Simulation summary

wurtzite ZnO (P6₃mc), Cu-on-Zn substitution adjacent to an O vacancy (Cu_Zn–V_O), charge 0, spin 1/2, about Cs symmetry, nucleus: Cu with 3 O at 1.91 to 1.95 Å, part of the defect and with the most spin by HSE06 (remark: transition-metal guests' couplings missed their lab check; this charge is never the stable one; much of the isotropic part may be the PAW potential's error; the orbital term is left out, and may be large) => isotropic ⁶³Cu hyperfine coupling a -233 MHz
α-quartz SiO₂, Hf-on-Si substitution adjacent to Cu in an interstitial position (Hf_Si–Cuᵢ), charge +2, spin 1/2, about C1 symmetry, nucleus: Cu with 4 O at 1.89 to 2.24 Å, part of the defect and with the most spin by PBEsol on HSE06 geometries (remark: transition-metal guests' couplings missed their lab check; much of the isotropic part may be the PAW potential's error; the orbital term is left out, and may be large) => isotropic ⁶³Cu hyperfine coupling a 82.3 MHz
α-Al₂O₃, La-on-Al substitution adjacent to Cu in an interstitial position (La_Al–Cuᵢ), charge +3, spin 1, about C1 symmetry, nucleus: Cu with 6 O at 1.87 to 1.93 Å and 1 Al at 2.27 Å, part of the defect and with the most spin by r2SCAN on HSE06 geometries (remark: transition-metal guests' couplings missed their lab check; much of the isotropic part may be the PAW potential's error; the orbital term is left out, and may be large) => isotropic ⁶³Cu hyperfine coupling a -247 MHz